Simulation summary

C diffusion along the coincidence interface of Mo(110) with bcc Ta(110), commensurate 9:8 supercell, rotated 19.5°, with Ta strained 1.1%/1.1%
functional: DFT (PBEsol)
remark: the same calculation in r2SCAN missed its lab check; an idealized interface; metastable, as the host can rebuild around the defect; the defect probably lies lower away from the interface; an atom of the conductor has entered the other material
interstitial C energy relative to the most stable C site there: 0.00 eV